{"formula": "perovskite BaTiO3 with 2 Gd for Ba and 1 Ba vacancy in 8 formula units", "case": "lowest arrangement found, stress-free, space group P4mm, pseudocubic axes a ≤ b ≤ c", "xc": "DFT-PBEsol", "remark": "not checked against measurements; functionals give different forms of the perovskite cell; includes local shifts around the defects", "mean Ti polar displacement along the a axis [Å]": 0.000, "polar displacement parallel to b averaged over titanium sites [Å]": 0.000, "avg. Ti polar shift ∥ c [Å]": 0.292}
{"formula": "perovskite SrTiO3 with 4 Ba for Sr in 8 formula units", "case": "one quasi-random cell, (111) film at -2% biaxial strain, space group Cc, pseudocubic axes a ≤ b ≤ c", "xc": "DFT-PBEsol", "remark": "not checked against measurements; functionals disagree on whether it's polar; for one orientation of the dopants; omits the quantum motion that keeps real SrTiO3 non-polar; includes local shifts around the defects", "mean Ti polar displacement along the a axis [Å]": 0.055, "polar displacement parallel to b averaged over titanium sites [Å]": 0.055, "avg. Ti polar shift ∥ c [Å]": 0.057}
{"formula": "a (101) superlattice of rutile TiO2 and SnO2", "case": "1 and 3 cation planes in turn, stress-free, space group Pc, the ideal rutile cell's axes", "xc": "DFT-PBEsol", "remark": "not checked against measurements; undoped rutile TiO2 comes out much too soft", "mean Ti polar displacement along the a axis [Å]": 0.147, "polar displacement parallel to b averaged over titanium sites [Å]": 0.000, "avg. Ti polar shift ∥ c [Å]": 0.067, "ionic polarization calculated from formal charges [μC/cm2]": 7.5}
{"formula": "perovskite SrTiO3 with 6 Pb for Sr in 8 formula units", "case": "one quasi-random cell, stress-free, space group P4mm, pseudocubic axes a ≤ b ≤ c", "xc": "r2SCAN+rVV10", "remark": "not checked against measurements; omits the quantum motion that keeps real SrTiO3 non-polar; includes local shifts around the defects", "mean Ti polar displacement along the a axis [Å]": 0.000, "polar displacement parallel to b averaged over titanium sites [Å]": 0.000, "avg. Ti polar shift ∥ c [Å]": 0.268}
{"formula": "anatase-phase TiO2 with phosphorus substituting for 4 of the titanium atoms and 1 titanium vacancy in 16 formula units", "case": "lowest arrangement found, stress-free, space group P1, the ideal anatase cell's axes a ≤ b", "xc": "DFT-PBEsol", "remark": "not checked against measurements; includes local shifts around the defects", "mean Ti polar displacement along the a axis [Å]": 0.021, "polar displacement parallel to b averaged over titanium sites [Å]": 0.094, "avg. Ti polar shift ∥ c [Å]": 0.099, "ionic polarization calculated from formal charges [μC/cm2]": 35.8}
{"formula": "perovskite BaTiO3:Zn,La (1 Zn_Ti + 2 La_Ba per 8 f.u.)", "case": "lowest arrangement found, stress-free, space group Cm, pseudocubic axes a ≤ b ≤ c", "xc": "DFT-PBEsol", "remark": "not checked against measurements; includes local shifts around the defects", "mean Ti polar displacement along the a axis [Å]": 0.024, "polar displacement parallel to b averaged over titanium sites [Å]": 0.099, "avg. Ti polar shift ∥ c [Å]": 0.099}
{"formula": "S-substituted rutile TiO2 (1 S_O per 16-f.u. cell)", "case": "stress-free, space group Fmm2, the ideal rutile cell's axes a ≤ b", "xc": "DFT (LDA)", "remark": "not checked against measurements; the rutile cell can't hold a distortion that may lower it; undoped rutile TiO2 comes out much too soft; includes local shifts around the defects", "mean Ti polar displacement along the a axis [Å]": 0.009, "polar displacement parallel to b averaged over titanium sites [Å]": 0.009, "avg. Ti polar shift ∥ c [Å]": 0.000}
{"formula": "perovskite CaTiO3 with 1 W for Ti and 1 Ca vacancy in 8 formula units", "case": "lowest arrangement found, stress-free, space group P1, pseudocubic axes a ≤ b ≤ c", "xc": "DFT (LDA)", "remark": "not checked against measurements; the perovskite cell's tilts and polarity may come from its cation order; includes local shifts around the defects", "mean Ti polar displacement along the a axis [Å]": 0.027, "polar displacement parallel to b averaged over titanium sites [Å]": 0.022, "avg. Ti polar shift ∥ c [Å]": 0.042}